Compound; Symmetry; Method; Result
Ca3Mg7Ag2; R-3m, rhombohedral; DFT (r2SCAN); "optical reflectivity R at 450 nm 66 %; optical reflectivity R at 550 nm 75 %; optical reflectivity R at 633 nm 84 %; optical reflectivity R at 650 nm 84 %"
Nb2Se2S; P21/m, monoclinic; DFT (r2SCAN); "shear modulus μ 48.7 GPa; Young's modulus 121 GPa; Poisson ratio 0.24; ρ_calc 6.28 g/cc; bulk modulus 75.9 GPa; elastic anisotropy index Aᵁ 0.44"
La2Rh4AlGe3; P-4m2, tetragonal; DFT (r2SCAN); "ω_p 3.75 eV; Fermi-surface rms average of v_F 3.65 ×10⁵ m/s; λ × ρ_0 14.1 ×10⁻¹⁶ Ω m²; ħω_p,min 2.43 eV; largest principal plasma frequency 4.26 eV; resistivity × MFP along the best axis 11.1 ×10⁻¹⁶ Ω m²"
Ra3USe7; Imm2, orthorhombic; r2SCAN+rVV10; calculated bandgap 0.53 eV